Q: What does DFT-r2SCAN give for cubic Co2 Hf1 Sc1 (Fm-3m)?
A: The net moment is 0.3 μB per atom.

Task: estimate the DFT-PBEsol result for tetragonal Cu1 In2 O4 (P4/ncc) (on the lattice of Bi2CuO4).
Answer: net moment 0.1 μB per atom